DFT results

Formula & Symmetry & Case & Theory & Remark & Result \\
\hline
SnZrHfSe₆ & P312 & - & r2SCAN+D3(BJ) & - & atomic volume 26.0 Å3/atom \\
CaBiS2Br & C2/m & - & rev-vdW-DF2 & - & atomic volume 27.0 Å3/atom \\
La2YInN & P4/mmm & - & GGA-PBEsol & - & vt (polycrystal) 2.729 km/s; Debye temperature derived from elastic moduli 309.6 K \\
rhombohedral CuLaO₃ & - & under uniaxial strain of +2.4% in the [0001] direction & r2SCAN+SOC & - & calculated energy band gap 0.00 eV \\
YK₂O₆I & Fm3̄m & +3% biaxial strain in (001), no Poisson relaxation & r²SCAN & without LO-TO splitting & highest-frequency Γ mode without LO–TO splitting 742 cm⁻¹ \\
In₃CuLa₄ & Pmm2 & under uniaxial strain of +0.5% in the [010] direction & GGA-PBEsol & without LO-TO splitting & highest-frequency Γ mode without LO–TO splitting 170 cm⁻¹ \\
GaW₂C & P6₃/mmc & under an applied pressure of 3 GPa & r²SCAN & without LO-TO splitting & highest-frequency Γ mode without LO–TO splitting 635 cm⁻¹ \\
LiGaF4 & Cmmm & - & PET-MAD-S 1.6 (machine-learned potential) & - & G_Hill 42.25 GPa; polycrystalline Young's modulus (Hill) 104.9 GPa; VRH Poisson's ratio 0.241; longitudinal wave speed cL in a polycrystal 5.516 km/s; vt (polycrystal) 3.220 km/s; Debye temperature derived from elastic moduli 487.6 K \\
ordered InAs₀.₅P₀.₂₅Sb₀.₂₅ & I4̄ & -1% biaxial strain parallel to (001) & r2SCAN+D4 & - & total energy per atom referenced to zero strain 1.436 meV atom⁻¹; mean in-plane stress (negative in compression) -0.801 GPa \\
PbAuCsTe₂ & Cmme & - & HSE & - & mass density 6.251 g/cm^3; mean nearest-neighbour distance 2.975 Å; a-axis lattice constant 7.761 Å; b-axis lattice constant 16.52 Å; lattice parameter c 6.567 Å; ⟨d⟩ from the Pb site to its 4 NNs 3.188 Å \\
alpha-germanium monotelluride & R3m & -2.4% biaxial strain in (101̄0), no Poisson relaxation & r²SCAN & - & mean nearest-neighbour distance 2.789 Å; min. Ge–1NN distance 2.789 Å; maximum distance from Ge to its first-shell neighbors 3.226 Å \\
AlRh₂Mg & P4/mmm & - & PET-OMAD-S (machine-learned potential) & - & K0 161 GPa \\
Sc₂ZnSeS₃ & Cm & - & DFT-LDA & - & hole effective mass (harmonic mean over directions) 1.529 m₀ \\
AlGa₂In₃P₆ & C222 & - & r²SCAN & without LO-TO splitting & highest-frequency Γ mode without LO–TO splitting 418 cm⁻¹ \\
chalcopyrite copper gallium ditelluride & - & under uniaxial strain of +1.5% in the [110] direction & r²SCAN & - & atomic volume 27.5 Å3/atom \\
Cr3N2 & R-3m & - & r2SCAN+rVV10 & - & atomic volume 8.7 Å3/atom \\
Y₂GeSe & R3̄m & - & PET-OMAD-S (machine-learned potential) & - & atomic volume 24.1 Å3/atom \\
Ga₂ZnAgBa & I4̄m2 & - & GGA-PBEsol & - & ρ0 × λ (∥ c) 13.83 10⁻¹⁶ Ω m² \\
AlZn₃Ni₄ & I4/mmm & under an applied pressure of 5 GPa & r²SCAN & - & electronic DOS in a window of about ±0.2 eV centered on the Fermi energy 0.331 states/eV per atom \\
InAgCu₄ & Cmmm & - & GGA-PBEsol & - & ΔHf 0.03 eV per atom \\
Sc₂CuO & R3m & - & SevenNet-0 (machine-learned potential) & - & frequency of the lowest Γ-point optical mode (negative values denote imaginary frequencies) 123.5 cm⁻¹ \\
ordered Cd₀.₇₅Mg₀.₂₅S₀.₅Te₀.₅ & R3m & - & PET-OMAD-S (machine-learned potential) & without LO-TO splitting & highest-frequency Γ mode without LO–TO splitting 355 cm⁻¹ \\
Sn₃HfS₃Se₅ & P3m1 & under uniaxial strain of +1% in the [112̄0] direction & SevenNet-0+D3(BJ) (machine-learned potential) & without LO-TO splitting & highest-frequency Γ mode without LO–TO splitting 291 cm⁻¹ \\
AlAuNi₂ & P4/mmm & - & HSE & - & ΔHf -0.37 eV per atom \\